With ωB97X-D3(BJ), we obtain for gas-phase ligand exchange between TaI5 and Al(N(CH3)2)3 to form Ta(N(CH3)2)I4 and Al(N(CH3)2)2I a Ta-N distance (new bond in the first product) of 1.90 Å, a Ta-N Mayer bond order (new bond in the first product) of 1.38, a Hirshfeld charge on the Ta in the first product of 0.45 e, a Al-I distance (new bond in the second product) of 2.46 Å, a Al-I Mayer bond order (new bond in the second product) of 1.13 and a Hirshfeld charge on the Al in the second product of 0.52 e.
With ωB97X-D3(BJ), we obtain for the gas-phase protolysis Ta((CH3)3CN)(N(CH3)2)3 + N2H4 → Ta((CH3)3CN)(N(CH3)2)2(NH2NH) + HN(CH3)2 a Ta-N distance (new bond in the first product) of 2.00 Å, a Ta-N Mayer bond order (new bond in the first product) of 1.18, a Hirshfeld charge on the Ta in the first product of 0.65 e, a H-N distance (new bond in the second product) of 1.01 Å and a H-N Mayer bond order (new bond in the second product) of 0.98.